At the r2SCAN meta-GGA level, a Ta₂ZrC₂(105) slab (Immm, #71) shows a surface energy γ of 2.5 J/m2.

According to r2SCAN meta-GGA, CoMoB (Pnma, #62) has a modulus of elasticity in shear of 195 GPa and an E of 489 GPa.

According to r2SCAN meta-GGA, Ho5Pt2Te2 (Cmce) has a phonon mean free path at which the normalized cumulative κL reaches 0.5 (BTE with r2SCAN, T = 300 K) of 11.7 nm and a four-phonon contribution to the total scattering rate of heat-carrying phonons at 300 K (r2SCAN) of 7 %.

At the r2SCAN meta-GGA level, MoYB₄ (Pbam, #55) shows a magnetization M of 0.0 μB/atom.

At the r2SCAN meta-GGA level, AlLa₃O₆ (Cmc2₁, #36) shows a volume of 16 A^3/atom.

At the r2SCAN meta-GGA level, a Ta₃HfC₂(101̄1) slab (P3̄m1, #164) shows a surface energy γ of 2.8 J/m2.

At the r2SCAN meta-GGA level, Ta₄CN (C2/m, #12) shows a bulk modulus of 281 GPa.

According to r2SCAN meta-GGA, Bi₄CaO₉ (P2/c, #13) has a theoretical density of 8.23 g/cm^3, a decomposition energy (negative if stable) of 26 meV/atom and an E_coh per atom of 4.04 eV per atom.